DFT results

Ba$_{2}$As (space group I4/mmm, #139)
functional: GGA-PBEsol
remark: without LO-TO splitting
highest Γ-point phonon frequency: 140 cm^-1

NiAs-type MgTe (space group P63/mmc)
functional: HSE12s
computed energy band gap: 1.4 eV
measured: MgTe (phase not stated): band gap 3.6 eV

BeZnTe2 (space group P3m1), -0.75% biaxial strain in the (0001) plane
functional: GGA-PBEsol
lowest zone-center optical phonon frequency (negative if imaginary): 50.76 cm^-1
average lattice thermal conductivity at 300 K: 21.21 W/(m K)
lattice thermal conductivity perpendicular to the c axis at 300 K: 23.08 W/(m K)
c-axis lattice thermal conductivity at 300 K: 17.46 W/(m K)
mean κ$_{lat}$ of the monoisotopic crystal at T = 300 K: 23.29 W/(m K)

Cu$_{3}$PSe$_{4}$ (space group P$\bar{4}$3m, #215)
functional: r²SCAN
DOS within ~0.2 eV of E$_{F}$: 0.304 states/eV per atom
G$_{H}$: 26.24 GPa
Hill Young's modulus E$_{H}$: 70.09 GPa
c$_{11}$: 91.91 GPa
c$_{12}$: 60.55 GPa
c$_{44}$: 37.06 GPa